{"compound": "Ge2Bi2Te5", "space_group": "R3m, rhombohedral", "system": "Al(Ge) (site 2 of 2), 1/8 substitution", "method": "r2SCAN+rVV10", "calculated HOMO-LUMO energy gap ΔEHL [eV]": 0.000}
{"compound": "SrTcO3", "space_group": "C2/m", "system": "Ga substituting for Tc, 1 in 6", "method": "r2SCAN", "ΔE_sub [eV]": 1.8}
{"compound": "Y4HfTiIr2Si4", "space_group": "I-42m, tetragonal", "method": "r2SCAN", "remark": "doubtful", "magnetic moment per atom [μ_B/atom]": 0.2}
{"compound": "Mg2SnSiAs4", "space_group": "I-4, tetragonal", "method": "MACE-MPA-0 (machine-learned potential)", "K0 [GPa]": 64}